DFT results

dimagnesium tricarbide (space group C2/m) | HSE06 | computed smallest direct gap: 3.129 eV
rock-salt strontium monoxide (space group Fm-3m) | M05 | computed smallest direct gap: 6.161 eV [expt.: smallest direct gap = 5.79 eV (NaCl type, single crystal, 2 K, direct gap at X point)]
SnSi3 (space group R3m), +0.8% biaxial strain in the (0001) plane | GW (G0W0 from HSE06) | computed smallest direct gap: 1.075 eV
NaBO2 (space group Cc) | HSE06 | computed smallest direct gap: 6.025 eV
ScGaAl2N4 (space group P-42m) | WC | computed smallest direct gap: 3.321 eV
tetragonal lead(II) titanate (space group P4mm), -2.4% uniaxial strain along [100] | WC | computed smallest direct gap: 2.711 eV
LaBiSc2O6 (space group R3) | r2SCAN+D3(BJ)-ATM | computed smallest direct gap: 3.409 eV
Li4CuNI2 (space group Immm) | MS0 | computed smallest direct gap: 1.751 eV
Sr3Al2As4 (space group C2/c) | DD-PBE0 | computed smallest direct gap: 1.816 eV
Al2PSb (space group R3m), at 3 GPa | GLLB-SC | computed smallest direct gap: 1.347 eV
RaMgSbH (space group P3m1) | PBEsol+SOC | computed smallest direct gap: 1.840 eV
wolframite-type scandium orthotantalate, -3% uniaxial strain along [010] | GW (G0W0 from HSE06) | computed smallest direct gap: 6.443 eV